Simulation summary

crystal; space group; case; functional; remark; result
Au3Ag(0001); P6_3/mmc; t_film = 9.6 Å; r²SCAN; doubtful; DOS within ~0.2 eV of EF 0.333 states/eV per atom
Mg2PdBi(1 1 0); P4/mmm; t_film = 4.6 Å; r²SCAN; -; DOS within ~0.2 eV of EF 0.363 states/eV per atom
InAuZrTe3; Cmcm; (010) surface, 7.5 Å film; r²SCAN; -; DOS within ~0.2 eV of EF 0.101 states/eV per atom
In3Al2P5; C2/m; (010) surface, 5.6 Å film; r²SCAN; -; DOS within ~0.2 eV of EF 0.444 states/eV per atom
SrMg2Au; Cmcm; (110) surface, 12.3 Å film; HSE; -; DOS within ~0.2 eV of EF 0.601 states/eV per atom
ZrAuIn(11-20); P6_3mc; t_film = 11.4 Å; LDA; -; DOS within ~0.2 eV of EF 0.884 states/eV per atom
HfGe; -; (001) surface slab, ~10 Å thick; WC; -; DOS within ~0.2 eV of EF 0.330 states/eV per atom
MgAu2Sn(1 1 0); Fm-3m; t_film = 7.1 Å; MVS; doubtful; DOS within ~0.2 eV of EF 0.294 states/eV per atom
RuRh4Pt4(1 0 0); I4/mmm; t_film = 8.2 Å; r²SCAN; -; DOS within ~0.2 eV of EF 1.390 states/eV per atom
Au7Zn2Ga2(0 1 0); Imm2; t_film = 6.2 Å; HSE; -; DOS within ~0.2 eV of EF 0.231 states/eV per atom
TiWCu; -; (100) surface slab, thickness ≈ 8 Å, indices referred to the ordered cell, Ag substituted for the outermost Cu; HSE; -; "DOS within ~0.2 eV of EF 0.398 states/eV per atom; DOS spin polarization near EF 17.43 %; maximum local spin moment 0.942 μB"
Hf6CuTe2(10-10); P-62m; t_film = 6.5 Å; r²SCAN+D3(BJ)-ATM; -; DOS within ~0.2 eV of EF 1.333 states/eV per atom